{"formula": "hexagonal Ti5Si3B", "sg": "P63/mcm", "xc": "r2SCAN", "shear modulus of elasticity [GPa]": 121, "E-modulus [GPa]": 291}